DFT results

Crystal; Theory; Result
W(N(CH3)2)2 adsorbed on W(110); rev-vdW-DF2; "shortest bond from adsorbate W to surface W 2.51 Å; shortest bond from adsorbate N to surface W 2.23 Å; W-N bond length within the adsorbate 2.12 Å; C-N bond length within the adsorbate 1.48 Å"
WO2Cl2 surface species on an WSi2(112) slab (tetragonal, Si-terminated); rev-vdW-DF2; "shortest bond from adsorbate W to surface W 2.54 Å; shortest bond from adsorbate W to surface Si 2.71 Å; shortest bond from adsorbate O to surface Si 1.67 Å; longest W-Cl bond length within the adsorbate 2.35 Å; longest W-O bond length within the adsorbate 1.96 Å"